First-principles data

Formula & Symmetry & System & observed & Theory & Result \\
\hline
Heusler MgNi₂In & - & - & - & r²SCAN & calculated density 7.45 g/cm3; ΔE vs. competing phases 16 meV per atom; cohesive energy of the solid 3.53 eV atom⁻¹; D(E_F) 0.57 per eV per atom \\
Hg1 Li2 Sn1 Te4 & I4̄2m & - & - & r²SCAN & calculated density 5.31 g/cm3; ΔE vs. competing phases -8 meV per atom; cohesive energy of the solid 2.57 eV atom⁻¹ \\
nickel (Ni) & Fm3̄m & spin polarisation off & Ni (fcc, Fm-3m): density = 8.9 g/cm³ (298 K) & r²SCAN & calculated density 9.33 g/cm3; D(E_F) 3.423 per eV per atom \\
Be15 Ni2 Ta2 & R3̄m & - & - & r²SCAN & calculated density 5.96 g/cm3; ΔE vs. competing phases 18 meV per atom; cohesive energy of the solid 4.59 eV atom⁻¹; D(E_F) 0.27 per eV per atom \\
Gd2 Ni8 P1 & Amm2 & - & - & r²SCAN & calculated density 8.98 g/cm3; ΔE vs. competing phases 18 meV per atom; cohesive energy of the solid 4.91 eV atom⁻¹; D(E_F) 0.65 per eV per atom \\
CdGa2SnAs4 & I-4 & - & - & r²SCAN & calculated density 5.48 g/cm3; ΔE vs. competing phases 19 meV per atom; cohesive energy of the solid 2.99 eV atom⁻¹ \\
Po1 Ti1 & P6₃/mmc & - & - & r²SCAN & calculated density 8.14 g/cm3; ΔE vs. competing phases 141 meV per atom; cohesive energy of the solid 3.81 eV atom⁻¹; D(E_F) 0.69 per eV per atom \\
Sc4BiS2 & Cmcm & - & - & r²SCAN & calculated density 5.15 g/cm3; ΔE vs. competing phases 9 meV per atom; cohesive energy of the solid 4.96 eV atom⁻¹; D(E_F) 0.38 per eV per atom \\